Formula & Space group & System & Theory & Remark & Result & lab value \\
\hline
cerium(IV) germanate & I4₁/a, no. 88 & - & DFT-HSE06 & - & ΔH_f -2.56 eV/atom & - \\
BaSr3SnS5 & P1 & - & r²SCAN+rVV10 & - & net spin moment 0.00 μB/atom & - \\
HfSnO4 & Pmmm & - & Boltzmann equation in r²SCAN & - & off-diagonal share of the lattice thermal conductivity at 300 K from r2SCAN Boltzmann transport 1.33 %; lattice thermal conductivity anisotropy ratio κ_max/κ_min at 300 K (BTE, r2SCAN) 1.81; r2SCAN phonon thermal conductivity κ_ph in the direction of poorest heat conduction at 300 K 20.5 W/m-K; ⟨Γ/ω⟩ (phonon BTE, r2SCAN, 300 K) 1.07 %; Tr(κ_L)/3 at 300 K from DFT (r2SCAN) and the Boltzmann transport equation 26.88 W/m-K & - \\
Sc₂GeSe₄ & R3̄m, no. 166 & gap: G0W0, wavelength: 365, period: 100, width: 30, height: 150 & r²SCAN+rVV10 with the gap of G0W0@r²SCAN, with independent particles & - & film refractive index at 365 nm 4.69; Im(ñ) of the film at 365 nm 1.63 & - \\
SrCaSnSi₂ & Pnma, no. 62 & - & DFT-r2SCAN & - & theoretical band gap 0.00 eV & - \\
KNaFeGeO₄ & I4̄, no. 82 & - & r²SCAN+U & - & volumetric mass density 3.84 g cm⁻³; energy above the convex hull of competing phases -26 meV per atom & - \\
RaNiO(O₂) & Cmc2₁, no. 36 & - & r²SCAN+U & without scattering by spins & BTE-calculated LTC along the a axis at 300 K using r2SCAN+U 1.77 W/m-K; lattice thermal conductivity along the b axis at 300 K (BTE, r2SCAN+U) 1.17 W/m-K; r²SCAN+U Boltzmann transport lattice thermal conductivity κ_lat along [001] at 300 K 2.43 W/m-K; phonon thermal conductivity κ_ph in the direction where it is highest, from the Boltzmann equation with r2SCAN+U at 300 K 2.43 W/m-K; average κ_L at 300 K without isotope scattering (r2SCAN+U, phonon BTE) 1.79 W/m-K & - \\
Sr₂NiO₄ & Fd3̄m, no. 227 & - & Meep, on r²SCAN & - & WGP ER (λ = 193 nm) 5.7 dB; transmittance of the wire-grid polariser at a wavelength of 193 nm 59 % & - \\
Nb₄C₃Cl₂ & P3̄m1, no. 164 & - & r²SCAN+D4 & - & theoretical band gap 0.00 eV & - \\
MgInAlO₄(001) & P2/m, no. 10 & - & DFT-r2SCAN & - & ionization energy 6.95 eV & - \\
Tl₂Ba₂Mg₁₁Sb₂F₃₄ & P1̄, no. 2 & - & DFT-r2SCAN & - & G-modulus 27 GPa; modulus of elasticity in tension 70 GPa & - \\
GeSbAsTe & R3m, no. 160 & - & r²SCAN+rVV10 & - & K_0 32 GPa & - \\
Sr₄ZnSi₇ & P3m1, no. 156 & - & DFT-r2SCAN & - & net spin moment 0.00 μB/atom & - \\
Li₅Ag₄Sb₃ & I4̄m2, no. 119 & - & DFT-r2SCAN & - & atomic volume 18.5 Å³/atom & - \\
GaGe₂As & R3m, no. 160 & - & DFT-r2SCAN & - & K_0 71 GPa & - \\
manganese carbodiimide & R3̄m, no. 166 & temperature: 300 & Boltzmann equation in r²SCAN & - & ⟨Γ/ω⟩ (phonon BTE, r2SCAN, 300 K) 2.38 %; off-diagonal share of the lattice thermal conductivity at 300 K from r2SCAN Boltzmann transport 3.50 % & - \\
SrZnSiS4 & P31 & - & r²SCAN+rVV10 & - & static dielectric constant 8.7 & - \\
Cs3NaZr2Te3I6 & P63/mmc & - & r²SCAN+rVV10 & - & theoretical minimum vertical gap between the valence and conduction bands 0.21 eV & - \\
indium oxybromide & I4/m, no. 87 & - & DD-r²SCANH with spin-orbit coupling & - & bandgap difference (lowest direct − fundamental, DD-r2SCANH) 0.00 eV & - \\
GeSiTe3 & R-3 & - & r²SCAN+rVV10 & - & volumetric mass density 4.83 g cm⁻³; energy above the convex hull of competing phases 22 meV per atom; cohesive energy E_c 3.33 eV/atom & - \\
YHf₃N₅ & Cmcm, no. 63 & temperature: 300 & DFT-HSE06 & - & lattice contribution to the thermal conductivity at 300 K, maximum over all directions (Boltzmann transport, HSE06) 22.24 W/m-K; κ_L,avg (300 K, isotopically pure, BTE, HSE06) 14.44 W/m-K; τ_4ph⁻¹/τ_tot⁻¹ for heat-carrying phonons at T = 300 K (HSE06, Boltzmann equation) 6.3 %; cutoff MFP giving half of the total lattice thermal conductivity at 300 K by the BTE with the HSE06 hybrid functional 30.3 nm; aa component of the lattice thermal conductivity tensor at 300 K (phonon Boltzmann equation, DFT-HSE06) 22.24 W/m-K; HSE06-BTE κ_l ∥ b at 300 K 12.99 W/m-K & - \\
Sn₄Bi(011̄8) & R3̄m, no. 166 & - & DFT-r2SCAN & - & work function 4.21 eV & - \\
Zr₉S₂(001) & P2₁/c, no. 14 & - & DFT-PBEsol & perhaps lowered by a distortion & surface energy 1.60 J/m2 & - \\
Li₄Nd₃Ge₄ & Immm, no. 71 & - & DFT-r2SCAN & - & G-modulus 48 GPa; modulus of elasticity in tension 114 GPa & - \\
Hf₄S & P2/c, no. 13 & - & DFT-r2SCAN & - & atomic volume 21.1 Å³/atom & - \\
NaCu3TiSe4 & P-43m & temperature: 300, bands: hse06, carriers: electrons, doping: 19 & strained cells' stresses (r²SCAN) & - & longitudinal modulus M passed to AMSET 63 GPa & - \\
TaFeB & P6̄2m, no. 189 & - & r²SCAN, with independent particles & - & Im(ñ) of the film at 193 nm 2.21; film refractive index at 193 nm 1.86; thickness needed to block 193 nm light to OD 3 48 nm & - \\
Zr₂NbC₃(101̄4) & P6₃/mmc, no. 194 & - & DFT-r2SCAN & - & surface energy 2.37 J/m2 & - \\
ScMo₂ & P6₃/mmc, no. 194 & - & DFT-r2SCAN & - & ΔH_f 0.04 eV/atom & - \\
Cd2PCl & I-42d & - & DD-r²SCANH with spin-orbit coupling & - & theoretical band gap 2.42 eV & - \\
arsenic(III) sulfide & Pnma, no. 62 & temperature: 600, bands: hse06, doping: 21 & Boltzmann transport at a constant relaxation time (r²SCAN's bands fitted to HSE06's, with spin-orbit coupling) & - & Seebeck coefficient at 600 K and a hole concentration of 10²¹ cm⁻³ in the constant relaxation time approximation 157 uV/K; hole transport effective mass at 600 K and a carrier density of 10²¹ cm⁻³ 2.29 m0; Fermi surface complexity factor at a hole concentration of 10²¹ cm⁻³ and 600 K 1.7; (S²σ)_max for hole doping (CRTA, τ = 10 fs, T = 600 K) 30.7 μW/(cm K²); peak thermoelectric power factor (PF) for holes along the most favourable axis at 600 K with a constant relaxation time of 10 fs 75.7 μW/(cm K²); p-type power factor anisotropy at 600 K (best-axis peak over worst-axis value at the same doping) 15.0 & - \\
CrVO4 & Pnc2 & - & r²SCAN+U & - & largest atomic magnetic moment 2.37 Bohr magnetons; magnetisation μ_0M 0.60 T; energy of the lowest non-ferromagnetic order relative to the ferromagnetic state 11 meV per magnetic atom & CrVO4 (Cmcm): ordered moment 2.1 μB (for Cr, 4.2 K) \\